First-principles data

Task: estimate the G₀W₀@r2SCAN (with r2SCAN's spin-orbit coupling added) result for PdP4F12 (I-43m).
Answer: calculated direct QP gap (G₀W₀+SOC) 7.66 eV and calculated energy of the minimum direct gap above Eg in G₀W₀ with SO coupling 0.00 eV

Task: estimate the r2SCAN+rVV10 result for YTiGe (I4/mmm).
Answer: surface energy for the energetically favored orientation and termination 1.07 J/m2 and electron work function for the energetically most favorable surface orientation and termination 2.51 eV

Q: What does band alignment (HSE06, as a correction to r2SCAN+rVV10) give for the (010) face of alpha-bismuth tantalate?
A: The CBM energy above the H⁺/H₂ level at pH 7 (HSE06) is 2.62 eV, the VBM offset below the O₂/H₂O redox level at pH 7 (HSE06) is 0.69 eV and the lower of the HER and OER driving forces at pH 7 for the most stable facet (HSE06) is 0.69 eV.

Task: estimate the derived from HSE06, and from the study of doping limits (r2SCAN, against HSE06's band edges) result for K2NiF4-type barium orthostannate.
Answer: doping-limit window width 3.58 eV